First-principles data

[MACE-MPA-0 (machine-learned potential)] Co-Ni-Sn compound CoNiSn4 (P4/nmm, No. 129): GH = 33.65 GPa, polycrystalline Young's modulus (Hill) = 88.71 GPa, second-order elastic constant C11 = 125.5 GPa, second-order elastic constant C12 = 73.15 GPa, second-order elastic constant C13 = 46.69 GPa, second-order elastic constant C33 = 147.8 GPa